Computed values

[PET-MAD-S 1.6 (machine-learned potential)] TiAl3-type TaPd₃, +3.6% axial strain along [100] at fixed cross-section: lowest ω_opt(Γ) (< 0 if imaginary) = 101.8 cm^-1
[HSE06] VPd2Ag in P4/mmm: DOS near EF (about ±0.2 eV) = 0.475 states/eV per atom, average Fermi velocity = 6.712 10⁵ m/s
[HSE12s] NaCsTe in #216: computed lowest direct band-gap energy E_dir = 2.580 eV
[WC] BaLaCd₂Sn₂ in #164, in the BaLaAu₂Sn₂ lattice: computed electronic band gap = 0.00 eV